monoclinic Be₈Se₅O₃ (#8) was studied in MS2, where its median energy of the optical transitions equals 7.615 eV.

Within PBEsol, gallium incorporated on the indium sublattice in tetragonal silver indium sulfide (1 in 10) is found to have a substitution energy of -0.33 eV.

The (112̄0) surface plane of hexagonal YbHgSn (#186) (7.2 Å film) was studied in HSE06 (remark: doubtful), where its calculated band gap equals 0.21 eV.

Within PBEsol, the (112̄0) surface plane of trigonal Co₃PdNi₂ (#156) (7.6 Å film) is found to have a density of states within about 0.2 eV of the Fermi level of 1.147 states/eV per atom, a spin polarisation near the Fermi level of -74.80 % and a largest spin moment on one atom of 1.992 μB.

tetragonal Hf₂Ni₂GaBi (#122) was studied in HSE06 (remark: doubtful: it includes the strain energy of another functional's geometry), where its formation energy equals -0.60 eV per atom.

Within r2SCAN, trigonal KMnVF₆ (#149) is found to have a volume of 16.0 Å³ per atom.

Gold incorporated on the copper sublattice (next to 6 Pd and 2 Pt) in monoclinic PtPd₅Cu₆ (#12) (1 in 18) was studied in PET-OMAD-S (machine-learned potential), where its substitution energy equals 0.37 eV.

Within HISS, tetragonal SrAgIn₂Sn (#107) is found to have a density of states within about 0.4 eV of the Fermi level of 0.189 states/eV per atom.

Within PBEsol, a neutral oxygen-site vacancy (next to 1 Mo and 1 Nb) in tetragonal VNbMo₂O₁₀ (#99) (28-atom cell, from the pure elements) (remark: doubtful) is found to have a formation energy of 4.99 eV.

Antimony incorporated on the arsenic sublattice (site 2 of 2) in orthorhombic ordered AlP₀.₅As₀.₅ (#21) (1 in 18) was studied in SCAN, where its calculated widest gap near the Fermi level equals 1.639 eV and its calculated gap between filled and empty levels equals 1.639 eV.

Within MVS, strontium incorporated on the indium sublattice (site 1 of 3) in hexagonal Pt₃In₂ (#194) (1 in 16) is found to have a density of states within about 0.4 eV of the Fermi level of 0.232 states/eV per atom.

The (101̄0) surface plane of hexagonal CaCu₂Al (#194) (10.9 Å film) was studied in PET-OMAD-S (machine-learned potential), where its surface energy equals 1.34 J/m².

Silicon incorporated on the aluminum sublattice in MAX-phase Ti₂AlN (12.5% Si) was studied in r2SCAN, where its lattice constant a equals 2.974 Å, its lattice constant c equals 13.52 Å, its mean distance from the doped site to its 12 nearest neighbours equals 2.868 Å and its change in volume per atom equals -0.901 %.

Within rVV10, a sheet of N2S3Cl2 (P21) (1 layer) is found to have a cleavage energy of 0.32 J/m².

The (101) surface plane of tetragonal TiNb₂Ru₃ (#123) (11.6 Å film) was studied in rev-vdW-DF2 (remark: doubtful: it includes the strain energy of another functional's geometry), where its surface energy equals 2.74 J/m².

A neutral calcium-site vacancy (site 1 of 2) in hexagonal Ca₃AsP₂ (#189) (36-atom cell) was studied in r2SCAN, where its mean outward shift of the defect site's first shell of neighbours equals 0.010 Å and its largest shift of a host atom equals 0.148 Å.